copper magnesium oxide CuMgO2 (space group No. 67) | r²SCAN | principal EFG component V<sub>zz</sub> at the Cu site -9.55 ×10²¹ V/m² | Cu quadrupolar asymmetry parameter η<sub>Q</sub> 0.06 | magnitude of the Cu quadrupole coupling constant 50.8 MHz | highest zero-field quadrupole resonance frequency of the Cu nuclei 25.4 MHz | principal EFG component V<sub>zz</sub> at the Mg site -1.39 ×10²¹ V/m² | Mg quadrupolar asymmetry parameter η<sub>Q</sub> 0.08